DFT results

Task: estimate the r²SCAN+rVV10 result for NH2 adsorbed on dried amorphous SiO2, with strained, exposed Si and 1.4 free OH per nm² (coverage 0.69 per nm², intact) (remark: one small patch, and a learned potential made the glass; the surface is metastable, as it has a lower form).
Answer: deformation energy of the substrate 1.00 eV, adsorbate preparation energy 0.06 eV, interaction energy of the deformed adsorbate and surface -2.56 eV, nonlocal dispersion contribution to the adsorption energy -0.11 eV, ΔZPVE upon adsorption 0.18 eV and top harmonic vibrational wavenumber of the adsorbate 3618 1/cm